Simulation summary

An In atom (bonded to 5 O; to 6 O without the defect; 2.75 Å from the defect) at interstitial H (charge -1; as H on metal; nearest metals Zn at 1.6 Å, Zn at 1.9 Å, In at 2.7 Å, Zn at 2.9 Å and Zn at 2.9 Å) in amorphous In-Zn oxide (In:Zn = 1:3) was studied in HSE06 on r2SCAN geometries (remark: such values missed their lab check, which had only other elements; a learned potential made the glass; usually not the lowest form at this charge; includes a lasting rearrangement of the glass; the sign means little, as η is near 1), where its C_Q(¹¹⁵In) equals 330 MHz.

the aqueous equilibrium [Sb(HO2)2(OH)4]⁻ + H2O2 ⇌ [Sb(HO2)3(OH)3]⁻ + H2O (ligand, in any protonation state: peroxide) was studied in ωB97M-V/C-PCM//B3LYP-D4 with no outer waters (remark: not checked against measurements, and ωB97M-V/SMD's mean absolute error on binding constants is 8.1 log units), where its log K_eq at 25 °C equals -1.3.